DFT results

We ran r²SCAN+D3(BJ)-ATM on ordered MgHf1.5Zr0.5In3 [I4mm, no. 107] and found that its ΔEf is -0.24 eV per atom.

When GaHTe [P-1, no. 2] is calculated with r²SCAN+rVV10, the ΔEf is -0.25 eV per atom.

When ordered In0.25Al0.75Sb0.25As0.75 [Pm, no. 6] is calculated with HSE06, the ΔEf is -0.46 eV per atom.

We ran HSE06 on NbNi2Si3 [P-4m2] and found that its ΔEf is -0.36 eV per atom.

When Sr2Hg2PAs [P-6m2] is calculated with GGA-PBEsol, the ΔEf is -0.60 eV per atom.

We ran RPA@r²SCAN on BPd3Zr [Pm-3m, no. 221] and found that its ΔEf is -0.34 eV per atom.

When Zn4Se2STe [Pm] is calculated with HSE06, the ΔEf is -0.79 eV per atom.

We ran r²SCAN+rVV10 on AgAl4Ti5 [P4/mmm, no. 123] (remark: doubtful: it includes the strain energy of another functional's geometry) and found that its ΔEf is -0.36 eV per atom.

We ran GGA-PBEsol on VMo [Pm-3m] and found that its ΔEf is -0.13 eV per atom.

In experiments on Ta2H (phase not stated), the formation enthalpy is -32.6 kJ/mol (single crystal, 298 K). When Ta2H [I41/amd] is calculated with PET-MAD-S 1.6 (machine-learned potential), the ΔEf is -0.09 eV per atom.

When SrLaPt2P2 [P-3m1] is calculated with RPA@r²SCAN, the ΔEf is -1.27 eV per atom.

When C2CsPtRb [P3m1, no. 156] is calculated with r²SCAN, the ΔEf is -0.21 eV per atom.

We ran HSE06 on Bi3Cs2K2Mg4Sb [I4mm, no. 107] and found that its ΔEf is -0.60 eV per atom.

We ran r²SCAN+D3(BJ)-ATM on ILaO4P2 [P4/mmm, no. 123] and found that its ΔEf is -1.53 eV per atom.

We ran r²SCAN on GePdTi [P63/mmc, no. 194] and found that its ΔEf is -0.62 eV per atom.

When MgMoRh2 [P4/mmm, no. 123] is calculated with HSE06 (remark: doubtful: it includes the strain energy of another functional's geometry), the ΔEf is -0.40 eV per atom.